Computed values

With r2SCAN, we obtain for Sm on AlGaN2(000-1) an interface energy of -1.76 J/m².
Calculations on Si(001) with a Rh3Se8 overlayer with r2SCAN yield an interface energy of 0.67 J/m².
With r2SCAN, we obtain for ZnO(000-1) with a PtAl2 overlayer an interface energy of -2.39 J/m².
Calculations on ZnO(10-10) with a LaRu2 overlayer with r2SCAN yield an interface energy of -2.83 J/m².
Calculations on Sc on Cd2SeTe(110) with r2SCAN yield an interface energy of -1.63 J/m².
Calculations on HfNi2Si2 on diamond(110) with r2SCAN yield an interface energy of 4.17 J/m².
Calculations on YCu5 on ZnO(10-10) with r2SCAN yield an interface energy of -0.79 J/m².
With r2SCAN, we obtain for Ga2AsSb(110) with a WNi4 overlayer an interface energy of 0.75 J/m².
Calculations on ZnO(000-1) with a PdGa5 overlayer with r2SCAN yield an interface energy of 0.65 J/m².
Calculations on BeTe(001) with a Tb overlayer with r2SCAN yield an interface energy of -1.64 J/m².
With r2SCAN, we obtain for Cu on 4H-SiC(0001) an interface energy of 1.86 J/m².
With r2SCAN, we obtain for GaAs(001) with a ScGa2 overlayer an interface energy of 0.35 J/m².
Calculations on 6H-SiC(000-1) with a ScP overlayer with r2SCAN yield an interface energy of 1.92 J/m².
Calculations on β-Ga2O3(010) with a MoP overlayer with r2SCAN yield an interface energy of 1.63 J/m².
With r2SCAN, we obtain for Sn4As3 on 4H-SiC(000-1) an interface energy of 1.49 J/m².
Calculations on 3C-SiC(110) with a Eu overlayer with r2SCAN yield an interface energy of 0.99 J/m².
With r2SCAN, we obtain for VB2 on AlSb(110) an interface energy of 1.31 J/m².
Calculations on β-Ga2O3(-201) with a Ti overlayer with r2SCAN yield an interface energy of -4.92 J/m².
Calculations on diamond(001) with an InP3 overlayer with r2SCAN yield an interface energy of 3.34 J/m².
With r2SCAN, we obtain for α-Ga2O3(0001) with a PtIn2 overlayer an interface energy of 1.40 J/m².
Calculations on Ti3AlC2 on α-Ga2O3(0001) with r2SCAN yield an interface energy of -4.46 J/m².
Calculations on SiGe(001) with a ScCo overlayer with r2SCAN yield an interface energy of -0.21 J/m².
Calculations on β-Ga2O3(010) with a TiCu overlayer with r2SCAN yield an interface energy of -2.26 J/m².
With r2SCAN, we obtain for AlGaN2(0001) with a ScIr overlayer an interface energy of 1.21 J/m².